Calculated properties

r2SCAN ΔSCF predicts that an O atom (neighbours Ga at 1.83 Å (which has 4 O), Zn at 1.89 Å (5 O), In at 2.16 Å (5 O); 2.97 Å from the defect) at an O vacancy (charge 0; the missing O was bonded to 2 In and 1 Ga; nearest metals Ga at 1.5 Å, In at 2.4 Å, In at 2.5 Å, Zn at 2.9 Å and Ga at 2.9 Å) in amorphous mixed oxide of indium, gallium and zinc in the atomic proportions 2:3:1 (remark: not checked against measurements; a learned potential made the glass) has a core-level O 1s binding-energy shift (relative to its element's mean in the defect-free film) of -0.71 eV.